Computed values

Compound & Space group & Case & Functional & Remark & Result \\
\hline
niobium molybdenum nitride NbMoN2 & #194 & biaxial ε_∥ = +3%, (0001) plane & DFT-PBE & - & lattice parameter a 2.975 Å; lattice constant c 11.40 Å; ρ 8.240 g/cm3; average nearest-neighbor distance 2.208 Å; shortest center-to-vertex distance in the N coordination polyhedron 2.184 Å; longest N–X distance (X = first-shell neighbor) 2.282 Å \\
nickel oxide NiO & #166 & - & DFT (LDA) & - & net magnetic moment μ 0.0 μB/atom \\
LaRu2Ge2 & I4/mmm & - & DFT-PBEsol & - & electronic density of states near the Fermi level (within about 0.2 eV) 0.482 states/eV per atom \\
Hf3ZrS5Se3 & #6 & - & DFT (LDA) & - & atomic volume 21 Å³ per atom \\
potassium lanthanum tin oxide KLaSn2O6 & #123 & - & HSE06@PBE & - & calculated minimum vertical band gap 4.067 eV \\
barium antimonide BaSb2 & #12 & - & DFT-PBE & - & average v_F 6.141 10⁵ m/s; total-energy difference E − E_P21/m 61.70 meV atom⁻¹ \\
Na2Sb2TeSe3 & Pm & -2% biaxial strain in the (001) plane & DFT-PBEsol & without LO-TO splitting & highest Γ-point phonon frequency 196 1/cm \\
hexagonal WC & - & biaxial ε_∥ = -1.5%, (0001) plane & PET-OMat-S (machine-learned potential) & without LO-TO splitting & highest Γ-point phonon frequency 630 1/cm \\
intermetallic Co2AgAu & #187 & uniaxial ε_[1-100] = +2.25%, ε_⊥ = 0 & DFT-r2SCAN & - & electronic density of states near the Fermi level (within about 0.2 eV) 0.650 states/eV per atom; electron spin polarization in an energy window around E_F -57.08 %; maximum spin magnetic moment on a single atom 2.058 Bohr magnetons \\
TaWS2Se2 & #156 & biaxial ε_∥ = +2.4%, (0001) plane & r²SCAN+rVV10 & - & electronic density of states near the Fermi level (within about 0.2 eV) 0.413 states/eV per atom \\
barium magnesium phosphide BaMg2P2 & #164 & biaxial ε_∥ = +1.5%, (0001) plane & GW (G0W0 from PBEsol) & - & calculated minimum vertical band gap 2.561 eV \\
Li2V3NbO8 & R-3m & - & DFT-PBE & doubtful & maximum spin magnetic moment on a single atom 1.631 Bohr magnetons \\
ScAuP & P-62m & - & PET-OMat-S (machine-learned potential) & - & elastic modulus C44 39.80 GPa; Hill-averaged Poisson ratio 0.402; longitudinal sound speed in the polycrystalline material 3.960 km s⁻¹; polycrystalline transverse sound velocity 1.603 km s⁻¹; Debye characteristic temperature from elastic data 208.5 K \\
MoSSe & P63mc & - & DFT-PBE & doubtful: it includes the strain energy of another functional's geometry & energy per atom referenced to the P-6m2 atomic arrangement -5.168 meV atom⁻¹ \\
barium hafnium telluride Ba2HfTe4 & #139 & - & DFT-PBE & - & incompressibility 39 GPa \\
manganese zirconium oxide MnZrO3 & #161 & - & rigid-ion Morse (force field) & - & atomic volume 12 Å³ per atom \\